Computed values

With transition-state theory on rev-vdW-DF2//r²SCAN+rVV10, we obtain for FC6H4NH2 adsorbed on clean Mo(110) (1.12 nm² periodic slab model) (remark: this method missed its lab check on desorption) an Arrhenius E_a for molecular desorption at 250 °C of 3.00 eV, a 150 °C rate constant for desorption as the intact molecule, as log10(k/s⁻¹) of -16.5, a 250 °C rate constant for desorption as the intact molecule, as log10(k/s⁻¹) of -9.7, a 350 °C rate constant for desorption as the intact molecule, as log10(k/s⁻¹) of -5.0 and a 450 °C rate constant for desorption as the intact molecule, as log10(k/s⁻¹) of -1.7.
Calculations on the etch step (*Si)SiF3 + H2O(g) → *SiH + SiF3(OH)(g) (H2O breaking the last Si-Si back bond) on (111) surface of silicon with one H atop every top-layer Si atom (in-plane supercell area: 1.15 nm2) with HSE06-D3(BJ)//r²SCAN+rVV10 (remark: not checked against measurements) yield a ΔE_ads before reaction (negative if bound) of -0.18 eV, a ΔE (separated reactants → separated products) of -0.66 eV, a reaction energy with products still adsorbed, relative to the separated reactants of -0.94 eV and an E_des of the gaseous product of 0.27 eV.
Calculations on the reaction O-H* + Mo(MeCp)(CO)2(NO) → O-Mo(CO)2(NO)* + MeCpH (Mo(MeCp)(CO)2(NO) = dicarbonyl(methylcyclopentadienyl)(nitrosyl)molybdenum) on hydroxylated ZrO2(-111) in the monoclinic phase, with 4.5 bridging OH/nm² (1.33 nm² supercell, gas pressure 10 Pa) with transition-state theory on ωB97M-V//r²SCAN+rVV10 (remark: r2SCAN+rVV10 missed its lab check on sticking probabilities; with estimated vibrations) yield a log10 of the site-normalized net reaction rate in s⁻¹ at 150 °C, with competing channels neglected of -6.3, a log10 of the site-normalized net reaction rate in s⁻¹ at 250 °C, with competing channels neglected of -5.5, a log10 of the site-normalized net reaction rate in s⁻¹ at 350 °C, with competing channels neglected of -4.9 and a log10 of the site-normalized net reaction rate in s⁻¹ at 450 °C, with competing channels neglected of -4.4.
Calculations on an isolated neutral I–Lu atom pair (energetically most favorable electronic state identified) with scalar-relativistic r²SCAN yield a HOMO eigenvalue at an interatomic distance of 1.5 Å of -3.50 eV, a HOMO eigenvalue at an interatomic distance of 1.6 Å of -3.11 eV, a HOMO eigenvalue at an interatomic distance of 1.8 Å of -3.68 eV, a HOMO eigenvalue at an interatomic distance of 2 Å of -3.86 eV, a HOMO eigenvalue at an interatomic distance of 2.2 Å of -4.05 eV and a HOMO eigenvalue at an interatomic distance of 2.4 Å of -4.26 eV.
Calculations on Al8Mo3 (C2/m) (cell_angle_beta 101) with PBEsol + defect scattering theory (remark: not checked against measurements; this defect holds the excess only below a site fraction of about 2e-11 at 400 °C; only the initial slope, as a whole at.% may add far less; may not be converged with the cell's size) yield a residual resistivity per at.% of excess Al (dilute limit, with Mo vacancy as the compensating defect, at the 2a Mo site) of 289 μΩ cm.
Calculations on the gas-phase reaction Br2 → 2 Br with RPBE//PBE0-D3(BJ) (remark: not checked against measurements) yield an enthalpy of reaction at 298 K of 184.7 kJ/mol.
With rev-vdW-DF2, we obtain for solid Al(iPr-guan)(NMe2)2 (molecular crystal in the P21/c structure, primitive cell of 4 formula units) (remark: this method missed its lab check on differences between like compounds; this functional's sublimation energies depend on the pseudopotentials) a magnitude of the static lattice energy (vibrations neglected) of 113.1 kJ/mol, a heat of sublimation at 298 K (approximated as static energy − 2RT) of 108.1 kJ/mol, an energy cost of breaking up the lattice into free molecules without geometry relaxation of 118.8 kJ/mol and a molecular relaxation energy (gas-phase minimum minus isolated molecule at its crystal geometry) of -5.7 kJ/mol.
Calculations on a free-standing 0.7 nm thick (10-10) film of Ru (P63/mmc) (6 atomic layers, both faces Ru-terminated and cut 0.78 Å above the next layer, with 8.7 O atoms/nm² adsorbed in an ordered layer on the top face) with RPBE on rescaled r²SCAN geometries (remark: functionals differ widely on its moments) yield a density of states at the Fermi energy per conductor atom of 1.50 states/(eV atom).